bare TiN(100), reaction [C6H6N]* + Mo(PhEt)2 → [C6H6N]Mo(PhEt)* + PhEt (Mo(PhEt)2 = bis(ethylbenzene)molybdenum) at a full inhibitor layer of aniline (bound by aniline → C6H6N* + ½ H2; 4.5 per nm²), 1.78 nm² cell | rev-vdW-DF2//r²SCAN+rVV10 (remark: not checked against measurements; a structure isn't fully relaxed; from a constrained structure, not a true saddle) | transition-state energy (relative to the separated reactants) 5.77 eV
am-InGaZnO₄, O atom (bonded to 2 In and 1 Ga; 3.28 Å from the defect) at an O vacancy (charge 0; the missing O was bonded to 2 In and 1 Zn; nearest metals In at 1.7 Å, In at 2.0 Å, Zn at 2.6 Å, Ga at 3.4 Å and Ga at 3.7 Å) | DFT-r2SCAN (remark: such values missed their lab check; a learned potential made the glass) | quadrupole coupling C_Q of ¹⁷O 4.25 MHz | field-gradient asymmetry η 0.48